First-principles data

Compound  Symmetry  System  Theory  Remark  Result
PrCd₂  -  thin film exposing the (10-10) face, roughly 9 angstroms thick  HSE  -  density of states within about 0.2 eV of the Fermi energy 0.531 states/eV per atom; spin polarisation near the Fermi level 8.96 %; largest single-site spin moment (m_max) 2.390 μ_B
(110)-oriented TaPd surface  P4/nmm  7.0 Å thin film  HSE  doubtful: it includes the strain energy of another functional's geometry  specific surface energy 2.34 J/m^2
Cu₃Al₂Te₆  R3  -  PET-OMat-S (machine-learned potential)  -  Hill-averaged shear modulus GH 10.27 GPa; Young's modulus (Voigt–Reuss–Hill average) 27.84 GPa; elastic stiffness coefficient c11 44.92 GPa; elastic stiffness coefficient c12 26.70 GPa; elastic stiffness coefficient c13 20.83 GPa; elastic stiffness coefficient c33 63.72 GPa
Cu₂ZnSnSe₃Te  Cm  point defect Au_Zn, on 1 of 4 sublattice sites  HSE  doubtful: it includes the strain energy of another functional's geometry  energy of substitution 1.93 eV
Mg₂ScPd  F-43m  -  PET-OMat-S (machine-learned potential)  -  longitudinal wave speed cL in a polycrystal 4.612 km/s; transverse elastic wave velocity in the polycrystal 2.084 km/s; θD from elastic constants 262.3 K
Ga3Al2N3P2  R3m  (11-20) surface, 6.8 Å film  r2SCAN+SOC  -  EA 3.96 eV
(101)-oriented scheelite-type SrWO₄ surface  -  4.9 Å thin film  HSE  -  calculated E_gap 6.38 eV
KTe₃O₆F  R-3  neutral point defect V_K, 44 atoms per supercell  GGA-PBEsol  -  calculated width of the largest electronic gap close to EF 3.094 eV; calculated HOMO-LUMO energy gap ΔEHL 0.000 eV
(110)-oriented Ca₂Ru₃O₈ surface  C2/m  14.9 Å thin film  r²SCAN  -  WF 4.41 eV
Zn₃Tl₂Se₆  R3  -  r²SCAN  -  elastic stiffness coefficient c44 15.52 GPa; frequency of the highest optical mode at Γ in the computed cell 231.2 cm⁻¹; Poisson's ratio (Voigt–Reuss–Hill average) 0.291; longitudinal wave speed cL in a polycrystal 3.329 km/s; transverse elastic wave velocity in the polycrystal 1.808 km/s; θD from elastic constants 202.4 K
ordered Cd₂Sn₀.₅Ge₀.₅O₄  C2/m  neutral point defect Hᵢ, 28 atoms per supercell  HSE  -  calculated width of the largest electronic gap close to EF 1.473 eV; calculated HOMO-LUMO energy gap ΔEHL 0.000 eV
Ti₂MoC₂Si  P-6m2  neutral point defect V_Ti (3-fold site), 48 atoms per supercell, pure elements as reference  MACE-MPA-0 (machine-learned potential)  -  E_f 4.86 eV
LaScGa2  Fm-3m  (110) surface, 7.5 Å film  r²SCAN  -  specific surface energy 1.05 J/m^2
Ta6V7  R-3m  -  r²SCAN  -  ΔEf -0.09 eV per atom
PrPd2Si2  I4/mmm  (100) surface, 4.1 Å film  GGA-PBEsol  not the ground state  specific surface energy 1.56 J/m^2
Ag₇Au₂Cu  Pm  -  EAM (force field)  -  volume per atom 16.5 Å^3/atom